First-principles data

* Ru-Cu-Zn-Al compound RuCuZnAl (Pmmm): r²SCAN permittivity at 633 nm (ε1) -1.4, permittivity at 633 nm (ε2) 11